Calculated properties

A surface W atom (bonded to 10 W, and to 2 C of the adsorbate; 0.1 Å above the adsorbate-free surface's top heavy atom) beside intact adsorbed 1,3-dimethylimidazol-2-ylidene on bare W(110) (coverage 0.88 per nm²) was studied in r²SCAN on r²SCAN+rVV10 geometries, where its ground-state Bader charge of W equals 0.24 e and its Bader atomic charge q(W) in the core-hole final state, hole charge counted equals -0.35 e.